Calculated properties

the aqueous cleavage of the Ge-H bond of GeH(SiH3)2-H (a cluster model of SiGe) by HF with H3O⁺, 3 further explicit waters, etchant at 1 mol/L, its parts already together, direct path with no adduct
functional: LC-ωPBE-D3(BJ)/SMD//B3LYP-D4
remark: this method missed its lab check; ωB97M-V's barriers for Ge and SiGe are far above those from measured etch rates
largest free energy barrier at 25 °C measured from the reactants or any preceding minimum: 142.2 kJ mol⁻¹
log10 of the pseudo-first-order Eyring rate constant per bond in s⁻¹ at 25 °C and 1 mol/L preassociated etchant: -12.1

the aqueous cleavage of the Al-N bond of Al(NH2)2(NH3)-NHAl(NH2)2(NH3) (a cluster model of AlN) by H2O2 (keeping its O-O bond), 3 further explicit waters, etchant at 1 mol/L, a path on which the metal first binds the new group
functional: ωB97M-V/SMD//B3LYP-D4
remark: this method missed its lab check; the metal has fewer neighbors than in many solids, so may react far more easily than its film; the metal may hold too few waters; ωB97M-V's barriers on metals are below measured ones; forms with a further bridge, which can be much lower, were left out
Gibbs energy of activation at 25 °C taken as the largest increase from the reactants or any preceding minimum on or off the reaction path: 53.1 kJ mol⁻¹
log₁₀(k_TST/s⁻¹) per bond (25 °C, [etchant] = 1 M): 3.5

aqueous Si-O scission with F⁻ as the etching species (Si(OH)2F-OSi(OH)3 cluster for SiO2), associative pathway, 2 additional explicit waters, etchant concentration 1 mol/L
functional: r2SCAN-D4/SMD//B3LYP-D4
remark: this method missed its lab check
largest free energy barrier at 25 °C measured from the reactants or any preceding minimum: 60.1 kJ mol⁻¹
log₁₀(k_TST/s⁻¹) per bond (25 °C, [etchant] = 1 M): 2.3

cleavage of the Si(OH)2-O Si-O bond in ring Si(OH)2O(SiH2O) (strained-SiO2 cluster model) by HF in the presence of HCl, in water, associative mechanism, 3 additional explicit waters, preformed etchant complex at 1 mol/L
functional: DLPNO-CCSD(T)/CBS//B3LYP-D4 plus ωB97M-V/SMD solvation
remark: this method missed its lab check
largest free energy barrier at 25 °C measured from the reactants or any preceding minimum: 29.9 kJ mol⁻¹
log10 of the pseudo-first-order Eyring rate constant per bond in s⁻¹ at 25 °C and 1 mol/L preassociated etchant: 7.6